Simulation summary

With r2SCAN meta-GGA, we obtain for Al2BeGeN4 (102) (I-42m, no. 121) a surface energy of 2.5 J/m². Calculations on the (001) surface of Y2ZnTe4 (Pnma) with r2SCAN meta-GGA yield a surface energy of 0.5 J/m². Calculations on the (100) surface of rock-salt ZrN (Fm-3m) with r2SCAN meta-GGA yield a surface energy of 1.6 J/m². With r2SCAN meta-GGA, we obtain for Mn2GeO6 (10-11) (P-31m, no. 162) a surface energy of 1.2 J/m². Calculations on Ga23Si2As12P11 (01-14) (P3m1, no. 156) with r2SCAN meta-GGA yield a surface energy of 0.8 J/m². Calculations on SnInNb12Si4C6 (21-30) (P-6, no. 174) with r2SCAN meta-GGA yield a surface energy of 2.1 J/m². Calculations on Ba4P2S (130) (Cc, no. 9) with r2SCAN+rVV10 (remark: may be polar) yield a surface energy of 0.7 J/m². With r2SCAN meta-GGA, we obtain for Al13Li12O26 (110) (P1, no. 1) (remark: may be polar) a surface energy of 1.3 J/m². With r2SCAN meta-GGA, we obtain for RuNiSbTe3 (001) (P21, no. 4) a surface energy of 0.5 J/m². With r2SCAN meta-GGA, we obtain for the (10-10) surface of ScZr2N3 (P63mc) a surface energy of 2.0 J/m². Calculations on WSnO4 (001) (P21/c, no. 14) with r2SCAN meta-GGA yield a surface energy of 0.2 J/m². Calculations on the (102) surface of LaMgZnTaO6 (P42/n) with r2SCAN meta-GGA yield a surface energy of 1.4 J/m².